Computed values

Calculations on monoclinic Al3Ge2Pt6Si(100) surface (P21) with BEEF-vdW, on RPBE's structures yield an adsorption energy of H by BEEF-vdW of -0.16 eV, an adsorption energy of CO by BEEF-vdW of -0.65 eV and an adsorption energy of H less that of CO by BEEF-vdW of 0.48 eV.